Calculated properties

Na3Er2Cl9 [R32] was studied in a learned potential, on a structure that the potential relaxed and DFT didn't, where its MLIP-relaxed volume (no DFT relaxation) equals 26.90 Å³ per atom, its ΔEf with both energy and relaxation from an ML potential instead of DFT equals -2.397 eV per atom and its MLP-predicted formation energy with respect to competing phases for a structure relaxed by the MLP only, without DFT equals 18 meV per atom.
Within a learned potential, on a structure that the potential relaxed and DFT didn't, Ca3Pd13Sb2 [I4/mmm] is found to have a MLIP-relaxed volume (no DFT relaxation) of 17.39 Å³ per atom, a ΔEf with both energy and relaxation from an ML potential instead of DFT of -0.508 eV per atom and a MLP-predicted formation energy with respect to competing phases for a structure relaxed by the MLP only, without DFT of 69 meV per atom.